First-principles data

We ran DFT (PBE) on Co3Pd (space group Imm2) (spins ferromagnetic) and found that its ΔH_f is 0.1 eV per atom.
When WMoO6 (space group P4cc) is calculated with r2SCAN meta-GGA, the ΔH_f is -2.2 eV per atom.
When Al₃Cu₂ (space group P-3m1) is calculated with DFT (PBE), the ΔH_f is -0.2 eV per atom.
When SnNbBa₂O₆ (space group P4/mmm) is calculated with DFT (PBEsol), the ΔH_f is -2.6 eV per atom.
We ran DFT (PBEsol) on Al₃Ga₄InSb₈ (space group R3m) and found that its ΔH_f is -0.1 eV per atom.
We ran MACE-MPA-0 (machine-learned potential) on Ni₃Pt₃Fe₂ (space group P-4m2) and found that its ΔH_f is -0.2 eV per atom.
We ran r2SCAN+D3(BJ) on Bi₂Hg₃S₂Cl₈ (space group C2/m) and found that its ΔH_f is -0.9 eV per atom.
When Ga₂Ag₂SSe₃ (space group P3m1) is calculated with SevenNet-0 (machine-learned potential) (remark: doubtful: it includes the strain energy of another functional's geometry), the ΔH_f is -0.1 eV per atom.
We ran r2SCAN meta-GGA on SnSi₇C₄ (space group P3m1) (remark: doubtful: it includes the strain energy of another functional's geometry) and found that its ΔH_f is 0.2 eV per atom.
We ran MACE-MPA-0 (machine-learned potential) on C3Si2 (space group R3m) and found that its ΔH_f is 0.2 eV per atom.
We ran r2SCAN meta-GGA on GeSi₅ (space group P3m1) and found that its ΔH_f is 0.0 eV per atom.
When PbAu₂Eu₂ (space group P4/mbm) is calculated with PBE+U, the ΔH_f is -0.7 eV per atom.
We ran PBE+U on CrLi₂Na₂O₄ (space group Cmcm) and found that its ΔH_f is -2.0 eV per atom.
We ran PET-OMat-S (machine-learned potential) on Sn₆In₂CoAu (space group C2) and found that its ΔH_f is -0.1 eV per atom.
When YInO₃ (space group P3m1) is calculated with revPBE, the ΔH_f is -2.3 eV per atom.
When SrBaO₂ (space group P4/mmm) is calculated with DFT (PBE), the ΔH_f is -2.6 eV per atom.
When zincblende boron phosphide (space group F-43m) is calculated with DFT (PBE), the ΔH_f is -0.4 eV per atom. In experiments on it, the formation enthalpy is -29 kcal/mol (cubic, 295 K, from violet phosphorus).
We ran DFT-LDA on NbWMo2Ge8 (space group Pmmm) (remark: doubtful: it includes the strain energy of another functional's geometry) and found that its ΔH_f is -0.2 eV per atom.
We ran DFT (PBEsol) on double perovskite MoTiSr₂O₆ (space group Fm-3m) and found that its ΔH_f is -2.9 eV per atom.
When TiHfPb₂O₆ (space group P4/mmm) is calculated with r2SCAN meta-GGA (remark: doubtful: it includes the strain energy of another functional's geometry), the ΔH_f is -2.7 eV per atom.
When MoReSSe3 (space group P3m1) is calculated with DFT-LDA (remark: doubtful: it includes the strain energy of another functional's geometry), the ΔH_f is -0.5 eV per atom.
When VPtRu₃Si₅ (space group P4mm) is calculated with optB86b-vdW (remark: doubtful: it includes the strain energy of another functional's geometry), the ΔH_f is -0.4 eV per atom.
When TiZrHfTe₆ (space group P3m1) is calculated with DFT-LDA (remark: doubtful: it includes the strain energy of another functional's geometry), the ΔH_f is -0.8 eV per atom.
When WO3 (space group P4/nmm) is calculated with DFT (PBE), the ΔH_f is -2.2 eV per atom. In experiments on WO3 (yellow, P21/c), the formation enthalpy is -840 kJ/mol (298 K).